r2SCAN+SOC predicts that Cu replacing Ag (Cu_Ag) in tetragonal YPtAg₂ (I4/mmm) (1/18 substitution) (remark: doubtful: it includes the strain energy of another functional's geometry) has a ΔE_sub of 0.29 eV.

DFT (r2SCAN) gives Rb replacing Cs (Rb_Cs) (14-fold site) in tetragonal Cs₃PtH₅ (P4/mbm) (1/12 substitution) a ΔE_sub of 0.18 eV.

hybrid DFT (HSE06) predicts that vanadium replacing Pb in rock-salt PbTe (1/16 substitution) (remark: doubtful: it includes the strain energy of another functional's geometry) has a ΔE_sub of -0.37 eV.

DFT (r2SCAN) predicts that Co replacing Pd (Co_Pd) in tetragonal CaPdPtGe₂ (I4̄m2) (1/5 substitution) has a ΔE_sub of 0.71 eV.